First-principles data

At the DFT (r2SCAN) level, the MnCo₈ (301) surface (I4/mmm) shows a specific surface energy of 2.38 J m⁻².

At the DFT (r2SCAN) level, Sr₄W₃S₇ (Fm-3m) shows a heat of formation of -1.49 eV atom⁻¹.

At the r²SCAN+rVV10 level, NaAg₂AlF₆ (P2₁/c) shows a heat of formation of -2.68 eV atom⁻¹.

At the DFT (r2SCAN) level, the point defect Heᵢ in Sr₃AlO₄F (I4/mcm) (remark: in a cell of 18 atoms) shows a He–host binding energy for a single guest atom of -1.39 eV and a ΔV on adding one He atom of 10.1 Å3.